Computed values

Compound  Space group  System  Method  Remark  Mean outward shift of the defect site's first shell of neighbours [Å]  Largest shift of a host atom [Å]
Au$_{15}$Pt  P$\bar{6}$m2, no. 187  neutral missing gold atom (site 4 of 5), 32-atom cell  r2SCAN  -  -0.043  0.123
MoW$_2$Nb$_2$C$_5$  P3m1, no. 156  neutral missing molybdenum atom, 40-atom cell  r2SCAN  -  0.120  0.152
Al$_4$Ga$_3$Ba  P4/mmm, no. 123  neutral missing gallium atom (5-fold site), 32-atom cell  r2SCAN  -  -0.185  0.217
GaMgSrGe$_2$  I$\bar{4}$m2, no. 119  neutral missing magnesium atom, 25-atom cell  r2SCAN  -  -0.163  0.337
NbHf$_2$TiC$_4$  P2/m, no. 10  neutral missing carbon atom (next to 3 Hf, 2 Nb and 1 Ti), 32-atom cell  r2SCAN  -  0.081  0.123
MoWSi$_4$C$_6$  P3m1, no. 156  neutral missing carbon atom (site 5 of 6), 48-atom cell  r2SCAN  -  -0.167  0.414
Cr3MnGa2  P4mm  neutral Cr-on-Mn antisite, 24-atom cell  r2SCAN  -  0.002  0.011
Al$_2$Ga$_3$BAs$_6$  P3m1, no. 156  neutral missing arsenic atom (site 2 of 6), 48-atom cell  r2SCAN  -  -0.212  0.408
ZnCaSi  P6$_3$/mmc, no. 194  neutral missing silicon atom, 24-atom cell  r2SCAN  -  0.040  0.044
Fe$_2$Ce$_5$B$_6$  R$\bar{3}$m, no. 166  neutral missing cerium atom (14-fold site), 52-atom cell  r2SCAN  doubtful: this method may have relaxed the cell to another structure than the given one  0.289  0.289
ZnHgMg$_2$Te$_4$  Pm, no. 6  neutral missing tellurium atom (next to 1 Hg and 3 Mg), 32-atom cell  r2SCAN  -  -0.284  1.652
Zr$_8$CO$_3$  C2/m, no. 12  neutral missing zirconium atom (site 3 of 3), 36-atom cell  r2SCAN  -  0.131  0.184
RuNb$_2$  P$\bar{3}$m1, no. 164  neutral missing niobium atom (next to 2 Nb and 6 Ru), 54-atom cell  r2SCAN  -  0.015  0.089
Zn$_3$CdBe$_3$S$_7$  R3m, no. 160  neutral antisite zinc on the beryllium sublattice (site 1 of 3), 42-atom cell  r2SCAN  -  0.159  0.167
Ti$_4$ZrHfN$_6$  P3m1, no. 156  neutral missing titanium atom (site 3 of 4), 48-atom cell  r2SCAN  -  0.095  0.098
Fe$_8$RuMo$_3$  P3m1, no. 156  neutral antisite molybdenum on the iron sublattice (site 2 of 4), 36-atom cell  PBEsol  -  0.066  0.088